DFT results

crystal; symmetry; case; method; remark; result
AuBa; R-3m; -; r2SCAN; without LO-TO splitting; highest phonon wavenumber at q = 0 (without LO–TO splitting) 106 cm-1
In3Al3Sb2As4; P3m1; -2% biaxial strain in the (11-20) plane; r2SCAN; -; average volume per atom 27 Å3/atom
Al5AuLa; P4/mmm; -; PET-OMAD-S (machine-learned potential); -; frequency of the lowest Γ-point optical mode (negative values denote imaginary frequencies) 88.87 cm-1
F6HgNaRb; P312; lattice fixed to that of CsNaHgF6; r2SCAN; -; DOS within ~0.2 eV of E_F 1.233 states/eV per atom
CaFe2Si2; I4/mmm; -; HSE06; doubtful; average volume per atom 17 Å3/atom
AlSr4Zn; P4/mmm; -; PBEsol; -; average volume per atom 36 Å3/atom
wolframite-type scandium niobate; -; -2% [001] uniaxial strain; PBEsol; -; average volume per atom 11 Å3/atom
Cs2Be2PAs; P-6m2; -; LDA; doubtful: the gap is so narrow that the bands may be crossed or inverted; calculated smallest direct gap 0.491 eV